DFT results

Calculations on a Cl atom (bonded to Mo; accepting 2 H bonds from O; one of 4 alike) of intact adsorbed MoOCl4 on amorphous Al2O3 with 7.2 OH per nm² (coverage 0.90 per nm²) with r2SCAN+rVV10 (remark: one small patch, and a learned potential made the glass; the surface is metastable, as it has a lower form) yield a bond length d(Cl-Mo) of 2.35 Å, a shortest H-bond length H···A (accepted from O) of 2.50 Å and a z − z(top heavy atom of the adsorbate-free surface) of 1.4 Å.
With r2SCAN+rVV10, we obtain for a Cl atom (in Cl3H2MoN; bonded to Mo; one of 2 alike) of the adsorbed product of the step O-MoCl4* + NH3 → O-MoCl3(NH2)* + HCl (earlier: MoCl5 binds at O-H and loses Cl as HCl) on α-cristobalite SiO2(101) with 4.9 single silanols per nm² (coverage 0.61 per nm²) (remark: the product may have lower forms) a bond length d(Cl-Mo) of 2.28 Å and a z − z(top heavy atom of the adsorbate-free surface) of 2.0 Å.
With r2SCAN+rVV10, we obtain for a Cl atom (bonded to Mo, and to 2 W of the surface) of intact adsorbed MoO2Cl2 on uncovered (110) face of tungsten (at a coverage of 0.88/nm²) (remark: partly dissociated, with a bond stretched by over 18%; at best metastable, as a reacted form is lower) a bond length d(Cl-Mo) of 2.63 Å, a smallest r(Cl–W) to a substrate atom of 2.54 Å, a length of the longest bond from chlorine to surface tungsten of 2.73 Å and a z − z(top heavy atom of the adsorbate-free surface) of 2.3 Å.
Calculations on a Cl atom (bonded to Mo, and to Al of the surface) of intact adsorbed MoO2Cl2 on pristine AlN (10-10) facet (at a coverage of 1.08/nm²) with r2SCAN+rVV10 (remark: partly dissociated, with a bond stretched by over 18%; at best metastable, as a reacted form is lower) yield a bond length d(Cl-Mo) of 2.80 Å, a distance from adsorbate Cl to the bonded surface Al atom of 2.18 Å and a z − z(top heavy atom of the adsorbate-free surface) of 2.2 Å.
Calculations on a Cl atom (bonded to Mo) of intact adsorbed MoO2Cl2 on uncovered (111) face of CoSi2 with a terminal silicon–cobalt–silicon trilayer (at a coverage of 0.91/nm²) with r2SCAN+rVV10 (remark: partly dissociated, with a bond stretched by over 18%) yield a bond length d(Cl-Mo) of 2.34 Å and a z − z(top heavy atom of the adsorbate-free surface) of 3.1 Å.
With r2SCAN+rVV10, we obtain for a Cl atom (bonded to Mo) of intact adsorbed MoCl5 on pristine NiAl (110) facet (at a coverage of 1.08/nm²) (remark: may be in another magnetic state) a bond length d(Cl-Mo) of 2.34 Å and a z − z(top heavy atom of the adsorbate-free surface) of 4.7 Å.
Calculations on a Cl atom (in Cl2MoO2; bonded to Mo) of reacted MoO2Cl2 (split into ClMo (on Al), 2 × O (on Al) and Cl (on Al)) on uncovered (111) face of aluminum (at a coverage of 0.91/nm²) with r2SCAN+rVV10 (remark: other products may be lower) yield a bond length d(Cl-Mo) of 2.28 Å and a z − z(top heavy atom of the adsorbate-free surface) of 3.6 Å.
Calculations on a Cl atom (in Cl4Mo; bonded to Mo, and to 3 Mo of the surface; one of 2 alike) of the adsorbed product of the step MoCl5 → MoCl4* + Cl* on uncovered (110) face of molybdenum (at a coverage of 0.89/nm²) with r2SCAN+rVV10 (remark: the product may have lower forms) yield a bond length d(Cl-Mo) of 2.60 Å, a smallest r(Cl–Mo) to a substrate atom of 2.52 Å, a length of the longest bond from chlorine to surface molybdenum of 2.85 Å and a z − z(top heavy atom of the adsorbate-free surface) of 2.2 Å.